Calculated properties

| compound | symmetry | theory | result |
|---|---|---|---|
| MnRh4Sn2 | R-3m | DFT (r2SCAN) | density of states at the Fermi level 0.35 per eV per atom |
| Cr2GaNa3Se6 | C2/m | DFT (r2SCAN) | spin splitting between the valence band edges 0.08 eV; opposite-spin CBM relative to the overall CBM 0.16 eV |
| Y2Au3Al5 | Ibam | DFT (r2SCAN) | volume 19.4 Å³ per atom |
| Ge2In3PdSc3 | P-62m | DFT (r2SCAN) | resistivity × MFP, worst axis 30.8 ×10⁻¹⁶ Ω m² |
| PtRh2S4 | Fd-3m | DFT (r2SCAN) | absorption cross section per unit volume of a small sphere in water from 400 to 700 nm 13 μm²/μm³; absorption cross section per unit volume of a small sphere in water from 700 to 1350 nm 6.1 μm²/μm³ |
| CrMn2O6 | P-31m | r²SCAN+U | volume 9.2 Å³ per atom |
| raspite-type O4PbW | - | DFT (r2SCAN) | hole effective mass at 22 degrees from the direction perpendicular to the bc plane 0.47 m₀; hole mass along an axis tilted 3° from [10−1] 1.3 m₀; b-axis hole effective mass 2.7 m₀ |
| LiS3TeTl | Cmcm | DFT (r2SCAN) | enthalpy of formation -0.47 eV/atom |
| N2SSnZr4 | P-6m2 | DFT (r2SCAN) | Vzz at the Sn nucleus -27.2 ×10²¹ V/m²; EFG asymmetry parameter η at the Sn site 0.00; Vzz at the N nucleus 0.10 ×10²¹ V/m²; EFG asymmetry parameter η at the N site 0.00; absolute value of eQV_zz/h at the nitrogen nucleus 0.050 MHz; highest pure quadrupole resonance frequency of nitrogen 0.038 MHz |
| Y8C3Se3S | R-3m | DFT (r2SCAN) | volume 21.4 Å³ per atom |
| Cd2O7Sb2 | Fd-3m | r²SCAN shifted to the HSE06 gap | α_dir(589 nm) 0.00 per μm; ideal solar cell efficiency for a 0.5 μm thick absorber with direct absorption only 3.0 % |
| Cl18Nb6Rb2V | R-3 | r²SCAN+U | slope of Eg versus pressure -7.5 meV/GPa; calculated bandgap volume deformation potential αV 0.22 eV; calculated volume deformation potential of the minimum direct band gap 0.10 eV; fractional change in magnetic moment per fractional change in volume -0.02; K 29.0 GPa |
| Cl6CrPbTl2 | P-1 | r²SCAN+U+rVV10 | volume 28.1 Å³ per atom |
| Ti3IrN | Imma | DFT (r2SCAN) | average interband ε₂ between 800 and 2500 nm 35 |
| Ge2MgO5 | C2/c | hybrid DFT (HSE06) | calculated energy gap 4.43 eV |
| body-centered tetragonal BLi3N2 | - | DFT (r2SCAN) | average QTAIM atomic volume of Li 3.2 Å^3; average QTAIM atomic volume of B 3.0 Å^3; average QTAIM atomic volume of N 21.4 Å^3 |